Simulation summary

Compound & System & Functional & Remark & Segregation energy from its most stable site in bulk Cu (negative if bound) (most stable site) [eV] \\
\hline
S at the Σ9 (114)[1-10] symmetric tilt grain boundary in fcc Cu & 0.92 solute atoms/nm² & r²SCAN & this method missed its lab check; a lower structure may exist & -0.51 \\